Computed values

Formula  System  Theory  Remark  Result
[Cd(CH<sub>2</sub>N<sub>5</sub>)(H<sub>2</sub>O)<sub>5</sub>]⁺ cation in water  distorted octahedral, singlet, ligand bound by 1 ring N; ligand, in any protonation state: 5-aminotetrazolate  B3LYP-D4/C-PCM with no outer waters  -  Cd–N(ring) distance 2.246 Å; shortest Cd–OH2 bond length 2.317 Å; d<sub>max</sub>(Cd–OH2) 2.419 Å
zb-GaN:Gd with Gd on 50% of cation sites  stress-free, Ga<sub>24</sub>Gd<sub>24</sub>N<sub>48</sub> SQS supercell, one configuration  r2SCAN+rVV10  not checked against measurements  energy relative to the wurtzite phase 123.9 meV per formula unit
cubic rocksalt (B1) GaN with 45.8% scandium substitution on the cation sublattice  stress-free, Ga<sub>26</sub>Sc<sub>22</sub>N<sub>48</sub> SQS supercell, one configuration  HSE06 on r2SCAN+rVV10 geometries  this method missed its lab check  computed energy gap (counting any defect levels) 2.63 eV
free-standing Hf<sub>0.5</sub>Zr<sub>0.5</sub>O<sub>2</sub> slab (parent phase: tetragonal P42/nmc, orientation: (101), cation layers: 5)  indexed with a = 3.6 Å, b = 3.6 Å, c = 5.2 Å, alternating Hf/Zr layers, coverage of 6 H<sub>2</sub>O per 45 Å² surface cell on each side  r2SCAN on r2SCAN+rVV10 geometries  not checked against measurements; some molecules are loosely bound and turn easily; sensitive to the arrangement of H  vacuum-level difference ΔE<sub>vac</sub> between the two sides (absolute value) 0.07 eV
amorphous In-Zn oxide (In:Zn = 1:5)  O atom (bonded to 1 In and 3 Zn; 3.18 Å from the defect) at interstitial H (charge -1; as a hydroxyl; nearest metals Zn at 2.3 Å, Zn at 2.3 Å, In at 2.5 Å, Zn at 2.6 Å and Zn at 2.6 Å)  HSE06 on r2SCAN geometries  such values missed their lab check; a learned potential made the glass; it may ionize in a larger cell; metals trap two of the electrons, and in HSE06 such forms are almost never as stable as charge +1; includes a lasting rearrangement of the glass  ¹⁷O quadrupole coupling C_Q (eQV_zz/h) 2.59 MHz
isolated neutral Ar–Cs atom pair  lowest-energy electronic solution found, vs. two non-interacting atoms  scalar-relativistic PBE0  not checked against measurements  pair potential V(r) at r = 0.6 Å 1004.4 eV; pair potential V(r) at r = 0.7 Å 611.3 eV; pair potential V(r) at r = 0.8 Å 400.2 eV; pair potential V(r) at r = 0.9 Å 273.1 eV; pair potential V(r) at r = 1 Å 191.4 eV; pair potential V(r) at r = 1.1 Å 135.2 eV
InGaZnO<sub>4</sub> in the amorphous state  In atom (bonded to 5 O; to 6 O without the defect; 2.20 Å from the defect) at an O vacancy (charge +2; the missing O was bonded to 1 In and 3 Zn; nearest metals Zn at 2.2 Å, In at 2.2 Å, Zn at 2.4 Å, Zn at 2.5 Å and Zn at 3.3 Å)  LAK on r2SCAN geometries  such values missed their lab check, which had only other elements; a learned potential made the glass; the sign means little, as η is near 1  indium-115 quadrupolar coupling C_Q 144 MHz
CrB-type HfNi  r2SCAN cell and atomic positions, with b > c > a  PBEsol  -  ballistic conductance per unit area across the (001) plane 0.450 ×10¹⁵ S/m²; ballistic conductance per unit area across the (100) plane 0.569 ×10¹⁵ S/m²; ballistic conductance per unit area across the (010) plane 0.541 ×10¹⁵ S/m²; ballistic conductance per unit area across the (110) plane 0.571 ×10¹⁵ S/m²; ballistic conductance per unit area across the (101) plane 0.569 ×10¹⁵ S/m²; ballistic conductance per unit area across the (011) plane 0.468 ×10¹⁵ S/m²
wurtzite Al<sub>0.67</sub>Sc<sub>0.33</sub>N co-doped with Ca (8.33% of cation sites) and Hf (8.33% of cation sites)  σ = 0, monodomain, single SQS configuration, Al<sub>24</sub>Sc<sub>16</sub>Hf<sub>4</sub>Ca<sub>4</sub>N<sub>48</sub>  r2SCAN+rVV10  this method missed its lab check; uncertain, as one strain is very soft; functionals disagree widely  d<sub>33</sub> 57.0 pm/V
H-transfer step from adsorbed CH<sub>3</sub>OH to the Ru(0001) surface, CH<sub>3</sub>OH* → CH<sub>2</sub>OH* + H*  -  harmonic transition-state theory on r2SCAN+rVV10//rev-vdW-DF2  the same calculation in rev-vdW-DF2 missed its lab check on barriers  log₁₀ of the forward rate constant k<sub>f</sub> (s⁻¹) at 200 °C 6.7; log₁₀ of the forward rate constant k<sub>f</sub> (s⁻¹) at 300 °C 7.6; log₁₀ of the forward rate constant k<sub>f</sub> (s⁻¹) at 400 °C 8.3; log10 k<sub>b</sub> (s⁻¹ per site, unit coverages) at 300 °C 4.5; log10 of the reactive uptake coefficient per gas-surface collision at T = 300 °C -0.9
α-quartz SiO<sub>2</sub>  lead-on-silicon substitution (Pb<sub>Si</sub>), ground-state configuration in each charge state  r²SCAN  a doubtful state; not checked against measurements  charge-state transition level (-/2-) referenced to the VBM 4.14 eV; pressure coefficient of the (-1/-2) transition level relative to the valence band maximum -3 meV/GPa; linear pressure coefficient of E<sub>CBM</sub> − ε(-1/-2) 96 meV/GPa
O-transfer step from adsorbed CH<sub>3</sub>CH(CH<sub>3</sub>)NC(CH<sub>3</sub>)NC(CH<sub>3</sub>)<sub>2</sub>O to the Cu(111) surface, CH<sub>3</sub>CH(CH<sub>3</sub>)NC(CH<sub>3</sub>)NC(CH<sub>3</sub>)<sub>2</sub>O* → CH<sub>3</sub>CH(CH<sub>3</sub>)NC(CH<sub>3</sub>)NC(CH<sub>3</sub>)CH<sub>3</sub>* + O*  -  rev-vdW-DF2  not checked against measurements  reaction energy with each species adsorbed separately 0.92 eV